crystal, space group, case, measured, theory, remark, result
zirconia, P4_2/nmc, Ru_{i} center, -, r2SCAN with HSE06 band edges, a lower state may be missing; less sure for a partly filled d or f shell; an unsure finite-size correction; the host's gap may be too narrow, ε(+3/+4) − Ev 1.79 eV; Ec − ε(+3/+4) 3.92 eV
free-standing 2H-MoS2 monolayer with an adsorbed Te atom, -, -, -, rev-vdW-DF2, such values missed their lab check, ε(0/+1) − Ev -0.19 eV; donor ionization energy (0/+1) 1.92 eV; vacuum-aligned ε(+1/0) -6.35 eV; acceptor ionization energy (−1/0) 2.08 eV; Ec − ε(−1/0) -0.36 eV; vacuum-aligned ε(0/-1) -4.08 eV
monoclinic HfO2, P21/c, "Pd on Hf's site, net spin 0 μB at charge 0 and 1 μB at charge -1", -, HISS, this method missed its lab check, acceptor ionization energy (−1/0) 2.66 eV; Ec − ε(−1/0) 3.92 eV
Sn_Se in free-standing puckered monolayer SnSe, -, -, -, r2SCAN+rVV10 with spin–orbit coupling, such values missed their lab check, acceptor ionization energy (−1/0) 0.81 eV; Ec − ε(−1/0) 0.49 eV; vacuum-aligned ε(0/-1) -3.83 eV; ε(−2/−1) − Ev 1.22 eV; Ec − ε(−2/−1) 0.09 eV; vacuum-aligned ε(-1/-2) -3.43 eV
4H-silicon carbide, P6_3mc, "Pt_{i} center, M_tot = 1 μ_B at q = +1, M_tot = 0 μ_B at q = 0", -, DD-r2SCAN, -, ε(0/+1) − Ev 1.22 eV; donor ionization energy (0/+1) 2.28 eV
Os_W point defect in suspended monolayer 2H-WS2, -, -, -, dielectric-dependent range-separated hybrid r2SCAN, such values missed their lab check, ε(+1/+2) − Ev 0.39 eV; Ec − ε(+1/+2) 2.54 eV; vacuum-aligned ε(+2/+1) -6.04 eV; ε(0/+1) − Ev 1.26 eV; donor ionization energy (0/+1) 1.67 eV; vacuum-aligned ε(+1/0) -5.17 eV
IGZO, P2/m, "Pt_{Ga} center, ordered-cation model, N↑ − N↓ equivalent to 0 μB at q = +1 and 1 μB at q = 0", -, r2SCAN, this method missed its lab check, ε(0/+1) − Ev 0.54 eV; donor ionization energy (0/+1) 1.25 eV
wurtzite ZnO, P63mc, "As on O's site, in its lowest form at each charge", "ZnO (P63mc): defect level above the valence band 164 meV (for As, As-related acceptor, deeper of two, photoluminescence)", DD-r2SCAN, not checked against measurements, "acceptor ionization energy (−1/0) 2.46 eV; pressure coefficient of the energy separation from the VBM up to the (0/-1) level -3 meV/GPa; pressure coefficient of the (0/-1) transition level relative to the conduction band, as depth below the CBM 18 meV/GPa"
β-Si3N4, P63/m, "interstitial Au, in its lowest form at each charge", -, HSE06, not checked against measurements, "acceptor ionization energy (−1/0) 3.47 eV; pressure coefficient of the energy separation from the VBM up to the (0/-1) level -1 meV/GPa; pressure coefficient of the (0/-1) transition level relative to the conduction band, as depth below the CBM 14 meV/GPa"
α-aluminum fluoride, R-3c, Ge_{Al} center, -, HSE06, the host's gap may be too narrow; this method missed its lab check, ε(−1/+1) − Ev 6.59 eV; Ec − ε(−1/+1) 3.95 eV
germanium-I, -, "Zn_{i} center, lowest-energy configuration for each charge state", -, DD-r2SCAN, one charge would lose its carrier to a band, "ε(+1/+2) − Ev -0.04 eV; pressure coefficient of the energy separation from the VBM up to the (+2/+1) level 3 meV/GPa; pressure coefficient of the (+2/+1) transition level relative to the conduction band, as depth below the CBM 45 meV/GPa"
Zr-site Hf in free-standing 1T-ZrS2 single layer, -, -, -, HSE06, the defect holds the carrier little better than the perfect sheet does; such values missed their lab check, ε(0/+2) − Ev -0.06 eV; Ec − ε(0/+2) 2.11 eV; vacuum-aligned ε(+2/0) -7.17 eV